With ωB97X-D3(BJ), we obtain for the insertion channel of the gas-phase SiCl2 + TiCl4 reaction leading to Ti(SiCl3)Cl3 a Hirshfeld (stockholder) charge of titanium in the product of 0.35 e and a Hirshfeld (stockholder) charge of silicon in the product of 0.21 e.

Calculations on the insertion channel of the gas-phase SiH2 + TiBr4 reaction leading to Ti(SiH2Br)Br3 with ωB97X-D3(BJ) yield a Hirshfeld (stockholder) charge of titanium in the product of 0.27 e and a Hirshfeld (stockholder) charge of silicon in the product of 0.17 e.